formula  system  theory  remark  result
B_Al complexed with Sc_Al at the (21-30) wall between 180° domains in wurtzite-structured AlN  IDB* structure, kink-kink separation 2.5 cells, kink-mediated wall motion using the existing kinks, charge q = 0, defect at (0.333, 0.667, 0) + (-0.333, 0.333, -0.5) in nonpolar-parent fractional coordinates, areal density 1/(82 Å²) on the wall  LDA on r2SCAN+rVV10 geometries  not checked against measurements  overall energy barrier for the domain wall to pass the defect, easier direction 1.130 eV; highest overall energy barrier for domain-wall motion past the defect in the harder direction 1.257 eV; domain-wall motion barrier without the defect, for the same wall area 0.976 eV
Y in place of Hf paired with a vacancy of O at the head-to-tail 90° domain wall on (011) in polar orthorhombic (Pca21) Hf0.5Zr0.5O2  a twin that exchanges b and c, by the operation (a,c,b), cations ordered in planes that alternate along a, charge +1, defect at (0, 0, 0) and (0.25, -0.25, -0.25) of the non-polar parent's cell, 3-fold O site, one defect per 75 Å² of wall, wall moving with oxygen staying in its cation tetrahedron  PBEsol on r2SCAN+rVV10 geometries  not checked against measurements; the periodic cell distorts the wall's potential step; the wall slides freely from some places; only estimated from the clean wall's barrier; uncorrected for its images' field, which can attract the wall  overall energy barrier for the domain wall to pass the defect, easier direction 0.667 eV; highest overall energy barrier for domain-wall motion past the defect in the harder direction 0.668 eV
Al in place of Zr paired with a vacancy of O at the 180° domain wall on (100) in polar orthorhombic (Pca21) ZrO2  with the tetragonal pattern kept and the polar layers in register, charge +1, defect at (0, 0, 0) and (0.25, -0.25, 0.25) of the non-polar parent's cell, 3-fold O site, one defect per 51 Å² of wall, wall moving with oxygen staying in its cation tetrahedron  PBEsol on r2SCAN+rVV10 geometries  not checked against measurements; the defect partly reverses its neighbours; the wall slides freely from some places; the fixed cell favours places midway through a step; depends on the cell's width; only estimated from the clean wall's barrier; uncorrected for its images' field, which can attract the wall  overall energy barrier for the domain wall to pass the defect, easier direction 0.383 eV; highest overall energy barrier for domain-wall motion past the defect in the harder direction 0.611 eV
silicon substituted on the hafnium site at the 180° domain wall on (110) in ferroelectric Pca2_1 HfO2  with the tetragonal pattern reversed and the polar layers in register, charge 0, defect at (0, 0, 0) of the non-polar parent's cell, one defect per 73 Å² of wall, wall moving with oxygen crossing the cation plane  HSE06 on r2SCAN+rVV10 geometries  not checked against measurements; depends on the cell's width  overall energy barrier for the domain wall to pass the defect, easier direction 0.917 eV; highest overall energy barrier for domain-wall motion past the defect in the harder direction 1.200 eV; domain-wall motion barrier without the defect, for the same wall area 0.308 eV
Al in place of Hf at the 180° domain wall on (010) in polar orthorhombic (Pca21) Hf0.5Zr0.5O2  with the tetragonal pattern kept and the polar layers in register, cations ordered in planes that alternate along c, at +1% biaxial strain across the polar axis, charge -1, defect at (0, 0, 0) of the non-polar parent's cell, one defect per 53 Å² of wall, wall moving with oxygen staying in its cation tetrahedron  r2SCAN+rVV10  not checked against measurements; the wall slides freely from some places; uncorrected for its images' field, which can attract the wall  overall energy barrier for the domain wall to pass the defect, easier direction 0.543 eV; highest overall energy barrier for domain-wall motion past the defect in the harder direction 0.543 eV
vacancy of oxygen at the 180-degree domain wall on (100) in polar orthorhombic (Pca21) Hf0.5Zr0.5O2  with the tetragonal pattern reversed and the polar layers in register, cations ordered in planes that alternate along c, charge +2, defect at (0.25, 0.75, 0.25) of the non-polar parent's cell, 3-fold O site, one defect per 51 Å² of wall, wall moving with oxygen crossing the cation plane  LDA on r2SCAN+rVV10 geometries  not checked against measurements; the wall slides freely from some places; the top may be too high, as the path runs back on itself; a well on the path isn't counted; uncorrected for its images' field, which can attract the wall  overall energy barrier for the domain wall to pass the defect, easier direction 1.146 eV; highest overall energy barrier for domain-wall motion past the defect in the harder direction 1.217 eV
nitrogen substituted on the oxygen site at the 180° domain wall on (010) in ferroelectric Pca2_1 Hf0.5Zr0.5O2  X_2^- mode keeps its sign across the DW, polar layers unshifted, [001] layered cation ordering, q = -1, O_3c site at (0.25, 0.75, 0.25) in the nonpolar reference cell, 1 defect/53 Å² of DW, DW motion by O shifts inside the cation tetrahedra  LDA on r2SCAN+rVV10 geometries  not checked against measurements; the wall slides freely from some places; uncorrected for its images' field, which can attract the wall  overall energy barrier for the domain wall to pass the defect, easier direction 0.463 eV; highest overall energy barrier for domain-wall motion past the defect in the harder direction 0.477 eV
scandium replacing aluminum paired with a vacancy of nitrogen at the 180-degree domain wall on (21-30) in wurtzite AlN  IDB* structure, kink-kink separation 2.5 cells, kink-mediated wall motion using the existing kinks, charge q = +1, defect at (0.333, 0.667, 0) + (-0.333, 0.333, 0) in nonpolar-parent fractional coordinates, areal density 1/(82 Å²) on the wall  PBEsol on r2SCAN+rVV10 geometries  not checked against measurements; uncorrected for its images' field, which can attract the wall  overall energy barrier for the domain wall to pass the defect, easier direction 1.290 eV; highest overall energy barrier for domain-wall motion past the defect in the harder direction 1.304 eV
Y substituting for Hf paired with an O vacancy at the 180° domain wall on (100) in polar orthorhombic (Pca2₁) HfO2  tetragonal mode preserved across the wall, polar layers in registry, charge state +1, defect pair at (0, 0, 0) and (0.25, -0.25, 0.25) in the nonpolar parent cell, 3-fold coordinated O site, one pair per 51 Å² of wall, wall motion with O remaining inside its cation tetrahedron  PBEsol on r2SCAN+rVV10 geometries  not checked against measurements; the defect changes its form as the wall passes; a layer can be half reversed, so the wall's places are only nominal; the wall slides freely from some places; the fixed cell favours places midway through a step; depends on the cell's width; uncorrected for its images' field, which can attract the wall  overall energy barrier for the domain wall to pass the defect, easier direction 0.767 eV; highest overall energy barrier for domain-wall motion past the defect in the harder direction 0.892 eV
Al substituting for Hf paired with an O vacancy at the 180° domain wall on (010) in polar orthorhombic (Pca2₁) HfO2  tetragonal distortion in antiphase across a Pbca-like boundary, polar layers not offset, net charge +1, pair at nonpolar parent coordinates (0, 0, 0) and (0.25, -0.25, -0.25), O site of coordination number 3, 53 Å² of boundary per pair, boundary motion with O traversing the cation plane  LDA on r2SCAN+rVV10 geometries  not checked against measurements; a well on the path isn't counted; uncorrected for its images' field, which can attract the wall  overall energy barrier for the domain wall to pass the defect, easier direction 1.014 eV; highest overall energy barrier for domain-wall motion past the defect in the harder direction 1.775 eV
interstitial O at the 180° domain wall on (010) in polar orthorhombic (Pca21) HfO2  tetragonal order parameter of equal sign on both sides, polar layers in registry, charge q = -2, defect at (0, 0, 0.5) referred to the nonpolar parent cell, 53 Å² of wall per defect, wall moves by O shifting within its tetrahedral cation cage  HSE06 on r2SCAN+rVV10 geometries  not checked against measurements; the defect partly reverses its neighbours; the defect changes its form as the wall passes; a layer can be half reversed, so the wall's places are only nominal; the extra O can hold its layer partly reversed; the wall slides freely from some places; uncorrected for its images' field, which can attract the wall  overall energy barrier for the domain wall to pass the defect, easier direction 0.578 eV; highest overall energy barrier for domain-wall motion past the defect in the harder direction 0.578 eV
silicon substituted on the hafnium site at the 180° domain wall on (100) in ferroelectric Pca2_1 Hf0.5Zr0.5O2  wall preserving the tetragonal pattern and polar-layer registry, alternating cation layers stacked along c, defect of charge 0 at (0, 0, 0) in the nonpolar parent cell, one per 51 Å² of wall, oxygen shifting only within its metal tetrahedron as the wall advances  PBEsol on r2SCAN+rVV10 geometries  not checked against measurements; the defect partly reverses its neighbours; the wall slides freely from some places; the fixed cell favours places midway through a step; depends on the cell's width  overall energy barrier for the domain wall to pass the defect, easier direction 0.619 eV; highest overall energy barrier for domain-wall motion past the defect in the harder direction 0.635 eV